Calculated properties

When the (11-20) surface of Bi3ScO6 [R-3] is calculated with r²SCAN, the E_vac − E_VBM is 4.72 eV.